Computed values

gas-phase dissociative electron attachment e⁻ + Ge(NHMe)(NEtMe) → Ge(NEtMe)⁻ + NHMe | r²SCAN-D4//ωB97X-D3(BJ) (remark: not checked against measurements; a ground state's spin is unsure) | minimum energy thermochemically required for the reaction at 0 K: 2.62 eV
AlCl₃ on β-Si₃N₄(0001) with 6.0 Cl and 6.0 NH per nm², 0.67 intact molecules per nm² | RPA+rSE@PBEsol//r²SCAN+rVV10 (remark: not checked against measurements; counts from the monomer, though the vapour can be largely dimers) | E_ads (negative for stable adsorption): -0.47 eV
an isolated pair of neutral P and Ar atoms, lowest electronic state found, relative to the separate atoms | scalar-relativistic ωB97M-V (remark: not checked against measurements) | V(r = 2.8 Å): 0.337 eV | V(r = 3 Å): 0.166 eV | V(r = 3.25 Å): 0.060 eV | V(r = 3.5 Å): 0.016 eV
gaseous Ge(SH)2⁻, doublet, anion of: bis(sulfanyl)germanium | ωB97X-D3(BJ) | zero-point vibrational energy (ZPVE): 0.483 eV | minimum harmonic frequency ω_min: 130 cm-1 | harmonic wavenumber of the highest-frequency mode: 2732 cm-1
F-doped amorphous Ga-Zn-O (one F_O, Ga:Zn = 2:1), charge -1, as a fluoride ion, with two electrons trapped near it, with F bonded to Zn at 2.09 Å, Zn at 2.17 Å, Ga at 2.17 Å | r²SCAN (remark: a learned potential made the glass) | harmonic wavenumber of the highest localised defect vibration (host immobilised): 324 cm-1 | net atomic charge of that F from Bader analysis: -0.83 e
near-interface oxygen vacancy in a-HfO₂/a-In₂O₃, 2.6 Å into the amorphous In2O3 from interface 2, total charge 0, reaction: the O vacancy + H2 → 2 H on its cations | HISS (remark: one path at one site in one model; may include a change elsewhere in the stack; not checked against measurements) | Ea,rev: 1.54 eV
Hf₀.₅Zr₀.₅O₂:Si (polar orthorhombic, Pca2_1) with Si on 6.25% of cation sites and 1.56% of O sites vacant, the vacancies uncompensated, mechanically free, single Hf₁₅Zr₁₅Si₂O₆₃ SQS, monodomain, long axis as 1, polarization as 3, sign of P taken from the fluorite reference | GGA-PBEsol (remark: not checked against measurements) | 33 component of the piezoelectric stress tensor e: -1.47 C/m² | 31 component of the piezoelectric stress tensor e: -1.53 C/m² | 32 component of the piezoelectric stress tensor e: -1.35 C/m² | 15 component of the piezoelectric stress tensor e: -0.29 C/m² | 24 component of the piezoelectric stress tensor e: 0.78 C/m²
gas-phase reaction GeEt2 → GeEt + Et | PBE0-D3(BJ) | reactant Ge-C distance to the leaving group: 1.995 Å | summed Wiberg-Mayer bond order to the departing ligand: 0.96 | compliance-based force constant of the bond that breaks: 206 N/m | net Bader charge on the leaving group in the reactant: -0.42 e | De to unrelaxed fragments: 294 kJ mol⁻¹
wurtzite GaN, Nb_Ga, total magnetization (μB): 1 for q = +1, 2 for q = 0 | r²SCAN (remark: one charge would lose its carrier to a band) | configuration coordinate displacement ΔQ for the +1/0 transition: 1.29 amu^½ Å | max. atomic displacement, +1/0: 0.10 Å
Ca+V co-substituted rocksalt AlN (cation-site fractions: 16.7% Ca, 8.33% V), σ = 0, single SQS configuration, Al₃₆Ca₈V₄N₄₈ | LDA (remark: the same calculation in HSE06 missed its lab check) | calculated band gap (counting any defect levels): 0.8 eV
β-ZrF₄(100) decorated with a single ZrF₄ unit, reaction Zr(CH3)4* → Zr(CH3)4(g) at the added Zr atom (originally bonded to 6 F), lateral cell area of 1.54 nm² | r²SCAN+rVV10 (remark: not checked against measurements) | etch product desorption energy: 1.37 eV
MgO [Fm-3m], vacancy of Mg, charge 0, spin 1, about D4h symmetry, nucleus: O with 5 Mg at 2.01 to 2.06 Å, 3.05 Å from the atom with the most spin, mean of 4 alike | PBEsol on HSE06 geometries (remark: HSE06, which gave the structure, may spread the hole too far; the sign means little, as η is near 1) | eQV_zz/h at the ¹⁷O nucleus: 0.64 MHz
CO2 adsorbed on Al/Ni-terminated NiAl(110) precovered with 8.5 CO per nm², 0.94 nm² cell | rev-vdW-DF2 (remark: this method missed its lab check on clean surfaces) | adsorption energy (negative values indicate binding): -0.19 eV
amorphous In-Ga-Zn-O (In:Ga:Zn = 1:1:4), O atom (neighbours Zn at 1.93 Å (which has 4 O), Zn at 1.94 Å (4 O), Zn at 1.97 Å (4 O), Zn at 2.08 Å (5 O)), non-defective cell, melt-quench realization 1, spectrum broadened by 1 eV, photon energies calibrated using the experimental ZnO peak | r²SCAN with half a core hole (remark: such values missed their lab check; a learned potential made the glass) | onset energy of the oxygen K-edge NEXAFS spectrum at the 0.25 Mb level: 532.13 eV | O K-edge absorption centroid position in the 528–548 eV window: 539.04 eV | O K-edge XAS peak position (1st of 4 peaks): 535.7 eV | O K-edge XAS peak position (peak 2 of 4): 538.7 eV | O K-edge photoabsorption peak location (no. 3 of 4): 544.7 eV | 4th peak energy in O K-XANES (of 4 peaks): 546.8 eV
baddeleyite (ZrO₂), V_Zr-V_O pair, charge -1, spin 1/2, on the O site with 3 Zr at a mean 2.09 Å, about C1 symmetry, nucleus: Zr with 7 O at 2.02 to 2.29 Å, 2.15 Å from the atom with the most spin | r²SCAN on HSE06 geometries (remark: this charge is never the stable one; the isotropic part is numerically unsure by about 3 MHz; the isotropic part lacks core polarization; in a test radical the isotropic part was over 25% off the all-electron value) | ⁹¹Zr Fermi contact term A_iso: 12.7 MHz
vacancy-compensated Sn-doped Zn₀.₆₇Mg₀.₃₃O in the layered hexagonal phase, kept flat, with 2.08% Sn and 2.08% vacancies per cation site, σ = 0, single SQS configuration, Zn₃₀Mg₁₆SnO₄₈ | HSE06 on r²SCAN+rVV10 geometries (remark: not checked against measurements) | ΔE vs. wurtzite (B4): 33.7 meV per formula unit
(-111) surface of hydroxylated monoclinic HfO₂, 2.3 bridging and 2.3 terminal OH/nm², etch step HBr(g) → Br (on 1 Hf) + H (on 1 O) (HBr splitting its H-Br bond, starting over Hf and O), lateral cell area of 1.31 nm² | rev-vdW-DF2//r²SCAN+rVV10 (remark: not checked against measurements) | E_ads of the reactant prior to reaction (more negative = stronger binding): -0.52 eV | energy of the product relative to the separated reactants: -1.50 eV
substitutional Al_Ti defect in an o-Hf₀.₅Zr₀.₅O₂ stack with TiN(111) contacts on both sides and 5.6×10¹⁴ cm⁻² of additional O, topmost electrode plane facing the oxide at interface 1, 3 N + 3 O ligands, Ns = 6.3×10¹³ cm⁻² | GGA-PBEsol (remark: one site in one model; not checked against measurements) | defect formation energy with EF at the electrode's Fermi level, referenced to bulk fcc Al and hcp Ti: 1.42 eV
reaction Ir(MeCp)(cod)* → Ir(MeCp)* + cod* on Ir(111), cod: 1,5-cyclooctadiene | optB88-vdW//rev-vdW-DF2 (remark: the same calculation in rev-vdW-DF2 missed its lab check; DFT didn't follow the whole path) | activation energy (Ea) relative to the adsorbed reactant state: 1.69 eV | ETS relative to the gas-phase reactant: 0.32 eV
Cl/C54-TiSi₂(131) (atomic adlayer, Si/Ti-terminated surface, a < b < c), simulation cell of 1.11 nm² in the surface plane | harmonic free energies on r²SCAN+rVV10//rev-vdW-DF2 (remark: not checked against measurements; rough, and ignores reactions; a lower bound, as no denser layer was counted) | θeq at 200 °C and 10 Pa Cl₂: 10.9 per nm² | θeq at 300 °C and 10 Pa Cl₂: 10.9 per nm² | θeq at 400 °C and 10 Pa Cl₂: 10.0 per nm²
orthorhombic Al₂CuMg [Cmcm], crystal structure from r2SCAN, cell edges a, c, b in order of increasing length | HSE06 | specific Sharvin conductance, (111) plane: 0.651 ×10¹⁵ S/m²
amorphous Al₂O₃ with 7.2 OH/nm², inhibitor layer of (3-aminopropyl)triethoxysilane (bound by APTES + OH* → SiC9H22NO3* + H2O), lateral cell area: 1.11 nm² | optB88-vdW//r²SCAN+rVV10 (remark: r2SCAN+rVV10 missed its lab check on layers' densities and losses; another form of the layer is likelier; one patch of a glass that a learned potential made; some protons have moved; the slab has a lower form) | reaction energy per additional molecule on increasing the coverage from 0 to 0.9 nm⁻²: -1.05 eV | reaction energy per additional molecule on increasing the coverage from 0.9 to 1.8 nm⁻²: -0.72 eV
InAs:Ge (F-43m, N_Ge = 6.6×10²⁰ cm⁻³, 3.7% of In sites), non-SOC calculation, ordered array of charge-neutral dopants, undoped r2SCAN+rVV10 cell parameters | r²SCAN (remark: not checked against measurements) | calculated bandgap of the undoped material: 0.134 eV
dissociative electron attachment to gas-phase C₆F₁₂O producing CF₃CFC(O)CF₂CF₃⁻ and CF₃, parent molecule: perfluoro(2-methyl-3-pentanone) | PBE0-D3(BJ)//ωB97X-D3(BJ) (remark: not checked against measurements) | minimum energy thermochemically required for the reaction at 0 K: -0.15 eV